First-principles data

LAK on r²SCAN geometries gives an O atom (bonded to 1 In and 2 Zn; 2.53 Å from the defect) at interstitial H (charge +1; as a hydroxyl; nearest metals In at 2.6 Å, In at 2.6 Å, Zn at 3.7 Å, Zn at 3.7 Å and Zn at 3.8 Å) in amorphous InGaZnO4 of low density (4.75 g/cm³) (remark: such values missed their lab check; a learned potential made the glass) a C_Q(¹⁷O) of 4.33 MHz.